Calculated properties

* Zr3SBr7 (P3m1): r2SCAN+rVV10 basal-plane hole effective mass 10 m₀, effective hole mass along the crystallographic c axis 14 m₀